DFT results

crystal; space group; method; difference between the direct and fundamental band gaps (HSE06+SOC) [eV]; HSE06 band gap reduction due to spin-orbit coupling [eV]
monoclinic IrSbP; P21/c, #14; HSE06 with spin-orbit coupling; 0.02; 0.07
trigonal Cd2MgS3; P-3m1, #164; HSE06 with spin-orbit coupling; 0.62; 0.02
monoclinic BiLa2H3; C2/m, #12; HSE06 with spin-orbit coupling; 0.16; 0.27
tetragonal PtNa2H4; I4/mmm, #139; HSE06 with spin-orbit coupling; 0.00; 0.26
HfNH; F-43m; HSE06 with spin-orbit coupling; 0.19; 0.00
tetragonal MgSiPoTe4; I-4, #82; HSE06 with spin-orbit coupling; 0.21; 0.38
hexagonal BiLiTe2; P63mc, #186; HSE06 with spin-orbit coupling; 0.01; 1.09
trigonal Cd2SrP2; P-3m1, #164; HSE06 with spin-orbit coupling; 0.00; 0.02
monoclinic CuSe2Br; P21/c, #14; HSE06 with spin-orbit coupling; 0.03; 0.03
monoclinic NaSbSe2; C2/c, #15; HSE06 with spin-orbit coupling; 0.01; 0.04
tetragonal CuAlTe2 (copper aluminum ditelluride); I-42d, #122; HSE06 with spin-orbit coupling; 0.02; 0.23
cubic Tl3TaPo4; I-43m, #217; HSE06 with spin-orbit coupling; 0.11; 0.67
CdInAsS; R3m; HSE06 with spin-orbit coupling; 0.00; 0.13
tetragonal BiCaCs; P4/nmm, #129; HSE06 with spin-orbit coupling; 0.11; 0.41
cubic SnK2I6; Fm-3m, #225; HSE06 with spin-orbit coupling; 0.00; 0.13
rhombohedral TaNaN2; R-3m, #166; HSE06 with spin-orbit coupling; 0.62; 0.07